Computed values

At the r²SCAN level, an In atom (bonded to 6 O; to 7 O without the defect; 2.74 Å from the defect) at an O vacancy (charge 0; the missing O was bonded to 4 In; nearest metals In at 1.7 Å, In at 2.3 Å, In at 2.6 Å, In at 2.7 Å and Ga at 2.9 Å) in amorphous In-Ga oxide (In:Ga = 3:1) (remark: not checked against measurements; a learned potential made the glass; it may ionize in a larger cell; with the core hole its sign may differ) shows an initial-state In 1s core-level binding energy shift relative to the In average in the defect-free film of -0.07 eV and an initial-state indium 1s core-electron binding energy minus that of the same atom without the defect of -0.20 eV.
According to r²SCAN, an In atom (bonded to 5 O; 2.91 Å from the defect) at interstitial H (charge -1; as a hydroxyl; nearest metals Ga at 2.3 Å, Zn at 2.5 Å, Zn at 2.8 Å, Ga at 2.9 Å and In at 2.9 Å) in amorphous oxide with a metal composition of In:Ga:Zn = 2:3:1 (remark: not checked against measurements; a learned potential made the glass; it may ionize in a larger cell; metals trap two of the electrons, and in HSE06 such forms are almost never as stable as charge +1; without the cell's charged background, about 0.2 eV higher per unit of positive charge; with the core hole its sign may differ) has an initial-state In 1s core-level binding energy shift relative to the In average in the defect-free film of -0.53 eV and an initial-state indium 1s core-electron binding energy minus that of the same atom without the defect of -0.17 eV.
At the r²SCAN level, an In atom (bonded to 5 O; 3.96 Å from the defect) at an O vacancy holding one H (charge -1; as H on metal; the missing O was bonded to 1 In, 1 Ga and 1 Zn; nearest metals Zn at 1.9 Å, Ga at 1.9 Å, In at 2.2 Å, Ga at 3.2 Å and In at 3.7 Å) in amorphous oxide with a metal composition of In:Ga:Zn = 3:2:1 (remark: not checked against measurements; a learned potential made the glass; metals trap two of the electrons, and in HSE06 such forms are almost never as stable as charge +1; without the cell's charged background, about 0.2 eV higher per unit of positive charge; with the core hole its sign may differ) shows an initial-state In 1s core-level binding energy shift relative to the In average in the defect-free film of 0.17 eV and an initial-state indium 1s core-electron binding energy minus that of the same atom without the defect of 0.10 eV.
According to r²SCAN, an In atom (bonded to 5 O; to 4 O without the defect; 2.85 Å from the defect) at an O vacancy (charge +2; the missing O was bonded to 4 In; nearest metals In at 2.3 Å, In at 2.7 Å, In at 2.7 Å, In at 2.9 Å and In at 3.5 Å) in amorphous In-Zn oxide (In:Zn = 5:1) (remark: not checked against measurements; a learned potential made the glass; includes a lasting rearrangement of the glass; without the cell's charged background, about 0.2 eV higher per unit of positive charge; with the core hole its sign may differ) has an initial-state In 1s core-level binding energy shift relative to the In average in the defect-free film of 0.24 eV and an initial-state indium 1s core-electron binding energy minus that of the same atom without the defect of -0.11 eV.
At the r²SCAN level, an In atom (bonded to 5 O; 3.86 Å from the defect) at an O vacancy (charge 0; the missing O was bonded to 1 In and 2 Zn; nearest metals Zn at 1.7 Å, In at 1.8 Å, Zn at 2.4 Å, In at 3.5 Å and In at 3.5 Å) in amorphous In-Zn oxide (In:Zn = 2:1) (remark: not checked against measurements; a learned potential made the glass; includes a lasting rearrangement of the glass; with the core hole its sign may differ) shows an initial-state In 1s core-level binding energy shift relative to the In average in the defect-free film of 0.30 eV and an initial-state indium 1s core-electron binding energy minus that of the same atom without the defect of 0.12 eV.
According to r²SCAN, an In atom (bonded to 5 O; 3.86 Å from the defect) at an O vacancy (charge +2; the missing O was bonded to 2 In and 1 Ga; nearest metals In at 1.4 Å, In at 2.5 Å, Zn at 2.9 Å, Ga at 3.0 Å and Zn at 3.3 Å) in amorphous In-Ga-Zn oxide (In:Ga:Zn = 5:1:3) (remark: not checked against measurements; a learned potential made the glass; includes a lasting rearrangement of the glass; without the cell's charged background, about 0.2 eV higher per unit of positive charge; with the core hole its sign may differ) has an initial-state In 1s core-level binding energy shift relative to the In average in the defect-free film of -0.46 eV and an initial-state indium 1s core-electron binding energy minus that of the same atom without the defect of -0.20 eV.
According to r²SCAN, an In atom (bonded to 6 O; 3.35 Å from the defect) at interstitial H (charge -1; as H on metal; nearest metals Zn at 1.9 Å, In at 1.9 Å, In at 2.1 Å, In at 3.1 Å and In at 3.2 Å) in amorphous oxide with a metal composition of In:Ga:Zn = 3:1:1 (remark: not checked against measurements; a learned potential made the glass; usually not the lowest form at this charge; includes a lasting rearrangement of the glass; without the cell's charged background, about 0.2 eV higher per unit of positive charge; with the core hole its sign may differ) has an initial-state In 1s core-level binding energy shift relative to the In average in the defect-free film of -0.17 eV and an initial-state indium 1s core-electron binding energy minus that of the same atom without the defect of -0.01 eV.
At the r²SCAN level, an In atom (bonded to 5 O and 1 H; to 6 O without the defect; 1.93 Å from the defect) at interstitial H (charge -1; as H on metal; nearest metals Ga at 1.7 Å, In at 1.9 Å, Ga at 3.0 Å, Ga at 3.3 Å and In at 3.3 Å) in amorphous In-Ga oxide (In:Ga = 1:2) (remark: not checked against measurements; a learned potential made the glass; usually not the lowest form at this charge; without the cell's charged background, about 0.2 eV higher per unit of positive charge; with the core hole its sign may differ) shows an initial-state In 1s core-level binding energy shift relative to the In average in the defect-free film of 0.48 eV and an initial-state indium 1s core-electron binding energy minus that of the same atom without the defect of 0.29 eV.
According to r²SCAN, an In atom (neighbours O at 2.08, 2.16, 2.20, 2.34 and 2.43 Å; H at 1.84 Å; nearest metal Ga at 3.19 Å; 1.84 Å from the defect) at an O vacancy holding one H (charge -1; as H on metal; the missing O was bonded to 1 In, 2 Ga and 1 Zn; nearest metals Zn at 2.1 Å, In at 2.2 Å, Ga at 2.2 Å, Ga at 2.8 Å and Zn at 3.1 Å) in amorphous In-Ga-Zn oxide (In:Ga:Zn = 1:4:1) (remark: not checked against measurements; a learned potential made the glass; it may ionize in a larger cell; metals trap two of the electrons, and in HSE06 such forms are almost never as stable as charge +1; without the cell's charged background, about 0.2 eV higher per unit of positive charge; with the core hole its sign may differ) has an initial-state In 1s core-level binding energy shift relative to the In average in the defect-free film of -0.32 eV and an initial-state indium 1s core-electron binding energy minus that of the same atom without the defect of -0.29 eV.
According to r²SCAN, an In atom (bonded to 5 O; to 6 O without the defect; 2.65 Å from the defect) at an O vacancy with one H 2.7 Å away (charge -1; as H on metal; the missing O was bonded to 1 Ga and 2 Zn; the metals nearest to the vacant site are Ga at 1.4 Å, Zn at 1.8 Å, Ga at 2.9 Å, Zn at 3.4 Å and Ga at 3.7 Å) in low-density a-InGaZnO₄ (ρ = 5.53 g/cm³) (remark: not checked against measurements; a learned potential made the glass; metals trap two of the electrons, and in HSE06 such forms are almost never as stable as charge +1; without the cell's charged background, about 0.2 eV higher per unit of positive charge; with the core hole its sign may differ) has an initial-state In 1s core-level binding energy shift relative to the In average in the defect-free film of 0.16 eV and an initial-state indium 1s core-electron binding energy minus that of the same atom without the defect of -0.31 eV.
According to r²SCAN, an In atom (bonded to 5 O; to 6 O without the defect; 2.58 Å from the defect) at an O vacancy (charge +2; the missing O was bonded to 2 In and 2 Zn; nearest metals Zn at 2.1 Å, In at 2.2 Å, In at 2.6 Å, Zn at 2.8 Å and Zn at 3.1 Å) in amorphous oxide with a metal composition of In:Ga:Zn = 5:1:6 (remark: not checked against measurements; a learned potential made the glass; without the cell's charged background, about 0.2 eV higher per unit of positive charge; with the core hole its sign may differ) has an initial-state In 1s core-level binding energy shift relative to the In average in the defect-free film of 0.45 eV and an initial-state indium 1s core-electron binding energy minus that of the same atom without the defect of 0.45 eV.
At the r²SCAN level, an In atom (bonded to 6 O; 3.34 Å from the defect) at an O vacancy holding two H (charge +2; as one H on metal and a hydroxyl; the missing O was bonded to 3 In and 1 Zn; nearest metals In at 2.1 Å, In at 2.1 Å, Zn at 2.5 Å, In at 2.6 Å and Zn at 3.2 Å) in amorphous In-Ga-Zn oxide (In:Ga:Zn = 2:1:3) (remark: not checked against measurements; a learned potential made the glass; without the cell's charged background, about 0.2 eV higher per unit of positive charge; with the core hole its sign may differ) shows an initial-state In 1s core-level binding energy shift relative to the In average in the defect-free film of -0.12 eV and an initial-state indium 1s core-electron binding energy minus that of the same atom without the defect of 0.11 eV.